Simulation summary

Tm-doped polar orthorhombic Hf₀.₅Zr₀.₅O₂ (Pca2₁) with Tm on 6.25% of cation sites and charge-compensating vacancies on 1.56% of O sites, stress-free, one quasi-random Hf15Zr15Tm2O63 cell, single domain, axis 1 the long one and 3 along the polarization as counted from fluorite by DFT (r2SCAN) (remark: not checked against measurements) -> piezoelectric constant e33 -1.22 C/m², piezoelectric constant e31 -1.50 C/m², piezoelectric constant e32 -1.52 C/m², piezoelectric constant e15 -0.23 C/m², piezoelectric constant e24 0.65 C/m²
Mg,W-codoped polar orthorhombic ZrO₂ (Pca2₁) with 6.25% Mg and 6.25% W on the cation sites, stress-free, one quasi-random Zr28Mg2W2O64 cell, single domain, axis 1 the long one and 3 along the polarization as counted from fluorite by r²SCAN+rVV10 (remark: not checked against measurements) -> piezoelectric constant e33 -1.80 C/m², piezoelectric constant e31 -2.29 C/m², piezoelectric constant e32 -1.96 C/m², piezoelectric constant e15 -0.33 C/m², piezoelectric constant e24 0.73 C/m²
La-doped polar orthorhombic HfO₂ (Pca2₁) with La on 12.5% of cation sites and charge-compensating vacancies on 3.12% of O sites, (001) film at +2% biaxial strain, one quasi-random Hf28La4O62 cell, single domain, axis 1 the long one and 3 along the polarization as counted from fluorite by DFT-LDA (remark: not checked against measurements; the polar phase is strongly distorted) -> piezoelectric constant e33 -1.19 C/m², piezoelectric constant e31 -1.49 C/m², piezoelectric constant e32 -1.40 C/m², piezoelectric constant e15 -0.17 C/m², piezoelectric constant e24 0.51 C/m²
wurtzite-structure ZnO with 2.08% cation-site occupancy by cerium and 2.08% charge-compensating metal-site vacancies, stress-free, one quasi-random Zn46CeO48 cell, single domain by DFT (r2SCAN) (remark: not checked against measurements) -> piezoelectric constant e33 1.31 C/m², piezoelectric constant e31 -0.49 C/m², piezoelectric constant e15 -0.38 C/m², piezoelectric constant e31,f of a clamped film -1.12 C/m²